Tl2O, sheet, two layers, turned 180°, Tl over a deeper Tl by r2SCAN meta-GGA → interlayer binding energy of the bilayer 0.129 J m-2
BN, 2D sheet, 2L, parallel orientation, N eclipsing N by PBE+D2 → interlayer binding energy of the bilayer 0.289 J m-2
PtO₂, 2D sheet, double layer, interlayer rotation 180°, O–O eclipsed across the interface by SevenNet-0+D3(BJ) (machine-learned potential) → interlayer binding energy of the bilayer 0.214 J m-2
BP, 2D sheet, parallel-stacked bilayer with B in the hollow position by DFT-LDA → interlayer binding energy of the bilayer 0.238 J m-2
GaSe, 2D sheet, bilayer, one layer rotated by 180°, Se directly above Ga by PBE+D3(BJ) → interlayer binding energy of the bilayer 0.293 J m-2
PtSe₂, 2D sheet, 2L, θ = 180°, Se aligned over a deeper Se atom by DFT-LDA → interlayer binding energy of the bilayer 0.283 J m-2
WTe2, sheet, two layers, turned 180°, Te over a hollow by rev-vdW-DF2 → interlayer binding energy of the bilayer 0.294 J m-2
WSSe, sheet, two layers, turned 180°, S over W by PET-OMat-S+D3(BJ) (machine-learned potential) → interlayer binding energy of the bilayer 0.530 J m-2
InS, 2D sheet, 2L, parallel orientation, S eclipsing S by SevenNet-0+D3(BJ) (machine-learned potential) → interlayer binding energy of the bilayer 0.157 J m-2
WSeTe, 2D sheet, bilayer, one layer rotated by 180°, Te directly above W by optB88-vdW → interlayer binding energy of the bilayer 0.392 J m-2
ordered In₀.₅Ga₀.₅S, 2D sheet, parallel-stacked bilayer with S in the hollow position by PBE+D3(BJ) → interlayer binding energy of the bilayer 0.286 J m-2
GeBiSbS₄, 2D sheet, 2L, θ = 180°, S aligned over a deeper S atom by rev-vdW-DF2 → interlayer binding energy of the bilayer 0.326 J m-2
BiSbSe₂Te, 2D sheet, bilayer, parallel stacking, Se over Sb by PBE+D3(BJ) → interlayer binding energy of the bilayer 0.344 J m-2
CuI, sheet, two layers, parallel, I over Cu by r²SCAN+D3(BJ) → interlayer binding energy of the bilayer 0.270 J m-2
CdI2, sheet, two layers, parallel, I over Cd by MACE-MPA-0+D3(BJ) (machine-learned potential) → interlayer binding energy of the bilayer 0.204 J m-2
BiInSeTe₂, 2D sheet, bilayer, parallel stacking, Te over In by PBE+D3(BJ) → interlayer binding energy of the bilayer 0.397 J m-2
Bi₂SeTe₂, 2D sheet, bilayer, one layer rotated by 180°, Te directly above Bi by DFT-LDA → interlayer binding energy of the bilayer 0.260 J m-2
HfS₂, 2D sheet, double layer, interlayer rotation 180°, S–S eclipsed across the interface by DFT-LDA → interlayer binding energy of the bilayer 0.101 J m-2
ordered GaSe₀.₅S₀.₅, 2D sheet, bilayer, one layer rotated by 180°, S directly above Ga by PBEsol+D3 → interlayer binding energy of the bilayer 0.371 J m-2
InSe, 2D sheet, bilayer, one layer rotated by 180°, Se directly above In by r²SCAN+rVV10 → interlayer binding energy of the bilayer 0.234 J m-2
MoTe₂, 2D sheet, double layer, interlayer rotation 180°, Te–Te eclipsed across the interface by CHGNet 0.3.0+D3(BJ) (machine-learned potential) → interlayer binding energy of the bilayer 0.466 J m-2
BiSbTe₃, 2D sheet, 2L, θ = 180°, Te aligned over a deeper Te atom by PBE+D3(BJ) → interlayer binding energy of the bilayer 0.421 J m-2
BiSbSeTe2, sheet, two layers, turned 180°, Te over Sb by MACE-MPA-0+D3(BJ) (machine-learned potential) → interlayer binding energy of the bilayer 0.422 J m-2
BiSbSe₃, 2D sheet, double layer, interlayer rotation 180°, Se–Se eclipsed across the interface by PBE+D4 → interlayer binding energy of the bilayer 0.197 J m-2